Calculated properties

* elementary step SiI* → I* + Si* on the Si-terminated NiSi₂(111) slab: r²SCAN+rVV10//rev-vdW-DF2 (remark: the same calculation in rev-vdW-DF2 missed its lab check; the saddle is mainly another motion than the bond's breaking) activation energy (Ea) relative to the adsorbed reactant state 0.45 eV
* splitting of CH₃N(C)CH₂* into co-products CH₃NC* and CH₂* on the (110) face of molybdenum: r²SCAN+rVV10//rev-vdW-DF2 (remark: the same calculation in rev-vdW-DF2 missed its lab check) activation energy (Ea) relative to the adsorbed reactant state 0.63 eV